Calculated properties

harmonic transition-state theory on rev-vdW-DF2 run on CH2ICO(ads) → CHICO(ads) + H(ads) on the Ru(0001) surface (remark: this method missed its lab check on barriers; only an estimate, as no saddle converged; a reactant or product has no intact minimum) finished: log10 of the backward rate constant in site⁻¹ s⁻¹ at 300 °C and unit coverages = 6.6
harmonic transition-state theory on optB88-vdW//rev-vdW-DF2 run on reaction star-C4* → CCC* + C* on Al/Sc-terminated Al3Sc(111), star-C4: three bare carbon atoms around a fourth (remark: the same calculation in rev-vdW-DF2 missed its lab check on barriers; an adsorbed atom has sunk below the surface) finished: log10 of the backward rate constant in site⁻¹ s⁻¹ at 300 °C and unit coverages = -8.1